Calculated properties

At the DFT-r2SCAN level, orthorhombic yttrium indate shows a distance to the next valence band of 0.08 eV.